First-principles data

When Cs3La2PaSe6 [C2/m, no. 12] is calculated with r2SCAN+rVV10, the volume is 35 Å³/atom.